{"formula": "KLu2F7", "sg": "Cmmm", "xc": "r²SCAN+rVV10", "magnetic moment [μB/atom]": 0.0}
{"formula": "TiGePo", "sg": "P4/nmm", "xc": "DFT-r2SCAN", "magnetic moment [μB/atom]": 0.0}